Simulation summary

a-InGaZnO₄ at a low density of 5.53 g/cm³, O atom (bonded to 2 Ga and 1 Zn at 1.83 to 1.93 Å), pristine, quenched model 3
functional: HSE06 on r2SCAN geometries
remark: such values missed their lab check; a learned potential made the glass
quadrupole coupling C_Q of ¹⁷O: 5.00 MHz

amorphous In-Ga-Zn oxide (In:Ga:Zn = 1:3:2), O atom (bonded to 1 In and 2 Ga; 3.92 Å from the defect) at an O vacancy holding one H (charge +1; as H on metal; the missing O was bonded to 1 Ga and 3 Zn; nearest metals Ga at 1.7 Å, Zn at 2.1 Å, Zn at 2.1 Å, Zn at 2.3 Å and Ga at 3.0 Å)
functional: HSE06 on r2SCAN geometries
remark: such values missed their lab check; a learned potential made the glass
quadrupole coupling C_Q of ¹⁷O: 5.81 MHz

In-Ga-Zn oxide (amorphous, 3:1:1 metal atomic ratio), O atom (bonded to 3 In; 3.48 Å from the defect) at an O vacancy (charge 0; the missing O was bonded to 3 In and 1 Ga; nearest metals In at 1.7 Å, Ga at 1.7 Å, In at 2.6 Å, In at 2.8 Å and In at 3.5 Å)
functional: DFT (r2SCAN)
remark: such values missed their lab check; a learned potential made the glass
quadrupole coupling C_Q of ¹⁷O: 5.77 MHz
field-gradient asymmetry η: 0.49

In-Ga-Zn oxide (amorphous, 10:1:1 metal atomic ratio), O atom (bonded to 3 In and 1 Zn; 3.95 Å from the defect) at an O vacancy (charge 0; the missing O was bonded to 2 In and 1 Zn; nearest metals In at 1.7 Å, In at 1.9 Å, Zn at 2.1 Å, In at 3.4 Å and In at 3.5 Å)
functional: LAK on r2SCAN geometries
remark: such values missed their lab check; a learned potential made the glass; it may ionize in a larger cell
quadrupole coupling C_Q of ¹⁷O: -1.50 MHz

In-Ga-Zn oxide (amorphous, 5:1:3 metal atomic ratio), O atom (bonded to 3 In and 1 Zn at 2.01 to 2.44 Å), pristine, quenched model 3
functional: HSE06 on r2SCAN geometries
remark: such values missed their lab check; a learned potential made the glass
quadrupole coupling C_Q of ¹⁷O: -2.69 MHz

In-Ga-Zn oxide (amorphous, 4:1:1 metal atomic ratio), O atom (bonded to 2 In and 1 Ga at 1.84 to 2.18 Å), pristine, quenched model 3
functional: DFT (r2SCAN)
remark: such values missed their lab check; a learned potential made the glass
quadrupole coupling C_Q of ¹⁷O: 6.26 MHz
field-gradient asymmetry η: 0.36

In-Ga-Zn oxide (amorphous, 4:2:3 metal atomic ratio), O atom (neighbours In at 2.11 Å (which has 5 O), In at 2.14 Å (6 O), In at 2.18 Å (5 O); 2.56 Å from the defect) at an O vacancy (charge +2; the missing O was bonded to 1 In, 2 Ga and 1 Zn; nearest metals In at 2.2 Å, Ga at 2.2 Å, Ga at 2.4 Å, Zn at 3.1 Å and Ga at 3.2 Å)
functional: DFT (r2SCAN)
remark: such values missed their lab check; a learned potential made the glass; the structure isn't a minimum in HSE06
quadrupole coupling C_Q of ¹⁷O: 4.78 MHz
field-gradient asymmetry η: 0.49

In-Ga-Zn oxide (amorphous, 2:1:1 metal atomic ratio), O atom (bonded to 3 In and 1 Ga; 3.55 Å from the defect) at interstitial H (charge -1; as H on metal; nearest metals In at 1.8 Å, In at 2.3 Å, Zn at 2.4 Å, Zn at 3.0 Å and Zn at 3.1 Å)
functional: DFT (r2SCAN)
remark: such values missed their lab check; a learned potential made the glass; usually not the lowest form at this charge
quadrupole coupling C_Q of ¹⁷O: 3.13 MHz
field-gradient asymmetry η: 0.09

In-Ga-Zn oxide (amorphous, 2:1:2 metal atomic ratio), O atom (bonded to 1 In, 1 Ga and 1 Zn; 2.82 Å from the defect) at an O vacancy holding one H (charge -1; as H on metal; the missing O was bonded to 3 In; nearest metals In at 2.1 Å, In at 2.1 Å, In at 2.2 Å, Ga at 3.3 Å and In at 3.3 Å)
functional: DFT (r2SCAN)
remark: such values missed their lab check; a learned potential made the glass; metals trap two of the electrons, and in HSE06 such forms are almost never as stable as charge +1
quadrupole coupling C_Q of ¹⁷O: 2.91 MHz
field-gradient asymmetry η: 0.10

amorphous In-Ga-Zn oxide (In:Ga:Zn = 1:1:4), O atom (bonded to 1 Ga and 3 Zn at 1.85 to 2.07 Å), defect-free, quenched sample 1
functional: LAK on r2SCAN geometries
remark: such values missed their lab check; a learned potential made the glass
quadrupole coupling C_Q of ¹⁷O: -2.29 MHz

amorphous In-Zn oxide (In:Zn = 5:1), O atom (bonded to 3 In and 1 Zn; 3.90 Å from the defect) at interstitial H (charge -1; as a hydroxyl; nearest metals In at 2.4 Å, In at 2.7 Å, In at 2.7 Å, In at 2.7 Å and In at 2.8 Å)
functional: HSE06 on r2SCAN geometries
remark: such values missed their lab check; a learned potential made the glass; it may ionize in a larger cell; metals trap two of the electrons, and in HSE06 such forms are almost never as stable as charge +1
quadrupole coupling C_Q of ¹⁷O: 2.82 MHz

amorphous In-Ga mixed oxide with a molar In-to-Ga ratio of 1:1, O atom (bonded to 2 In and 1 Ga at 1.85 to 2.12 Å), pristine, quenched model 1
functional: DFT (r2SCAN)
remark: such values missed their lab check; a learned potential made the glass
quadrupole coupling C_Q of ¹⁷O: 6.12 MHz
field-gradient asymmetry η: 0.37

In-Ga-Zn oxide (amorphous, 1:2:1 metal atomic ratio), O atom (bonded to 4 In; 2.54 Å from the defect) at interstitial H (charge +1; as a hydroxyl; nearest metals Ga at 2.4 Å, In at 2.6 Å, In at 2.7 Å, In at 2.9 Å and In at 3.0 Å)
functional: LAK on r2SCAN geometries
remark: such values missed their lab check; a learned potential made the glass
quadrupole coupling C_Q of ¹⁷O: 1.75 MHz

In-Ga-Zn oxide (amorphous, 1:1:2 metal atomic ratio), O atom (bonded to 1 Ga and 2 Zn; 3.94 Å from the defect) at an O vacancy holding one H (charge -1; as H on metal; the missing O was bonded to 1 In, 1 Ga and 2 Zn; nearest metals Zn at 2.1 Å, In at 2.3 Å, Zn at 2.3 Å, Ga at 2.5 Å and Ga at 3.4 Å)
functional: DFT (r2SCAN)
remark: such values missed their lab check; a learned potential made the glass; metals trap two of the electrons, and in HSE06 such forms are almost never as stable as charge +1; includes a lasting rearrangement of the glass
quadrupole coupling C_Q of ¹⁷O: 5.39 MHz
field-gradient asymmetry η: 0.23

amorphous In-Zn mixed oxide with a molar In-to-Zn ratio of 1:5, O atom (bonded to 1 In and 3 Zn; 3.13 Å from the defect) at an O vacancy holding one H (charge -1; as H on metal; the missing O was bonded to 4 Zn; nearest metals Zn at 1.8 Å, Zn at 1.9 Å, Zn at 2.1 Å, Zn at 2.7 Å and Zn at 3.1 Å)
functional: LAK on r2SCAN geometries
remark: such values missed their lab check; a learned potential made the glass; it may ionize in a larger cell; metals trap two of the electrons, and in HSE06 such forms are almost never as stable as charge +1
quadrupole coupling C_Q of ¹⁷O: -1.72 MHz

amorphous In-Ga oxide (In:Ga = 3:1), O atom (bonded to 2 In and 1 Ga; 3.73 Å from the defect) at an O vacancy (charge 0; the missing O was bonded to 1 In and 2 Ga; nearest metals Ga at 2.0 Å, In at 2.0 Å, Ga at 2.7 Å, Ga at 3.2 Å and In at 3.5 Å)
functional: HSE06 on r2SCAN geometries
remark: such values missed their lab check; a learned potential made the glass
quadrupole coupling C_Q of ¹⁷O: 4.73 MHz

amorphous In-Ga-Zn oxide (In:Ga:Zn = 2:2:1), O atom (bonded to 1 In, 1 Ga and 1 Zn at 1.83 to 2.06 Å), defect-free, quenched sample 3
functional: HSE06 on r2SCAN geometries
remark: such values missed their lab check; a learned potential made the glass
quadrupole coupling C_Q of ¹⁷O: 6.05 MHz

amorphous In-Zn mixed oxide with a molar In-to-Zn ratio of 1:3, O atom (bonded to 1 In and 2 Zn; 1.50 Å from the defect) at interstitial H (charge -1; as a hydroxyl; nearest metals Zn at 2.3 Å, Zn at 2.4 Å, In at 2.7 Å, Zn at 2.7 Å and Zn at 2.8 Å)
functional: DFT (r2SCAN)
remark: such values missed their lab check; a learned potential made the glass; it may ionize in a larger cell; metals trap two of the electrons, and in HSE06 such forms are almost never as stable as charge +1
quadrupole coupling C_Q of ¹⁷O: 4.03 MHz
field-gradient asymmetry η: 0.27

Ga₂O₃ in the amorphous phase, O atom (bonded to 3 Ga at 1.79 to 2.22 Å), pristine, quenched model 2
functional: HSE06 on r2SCAN geometries
remark: such values missed their lab check; a learned potential made the glass
quadrupole coupling C_Q of ¹⁷O: 5.94 MHz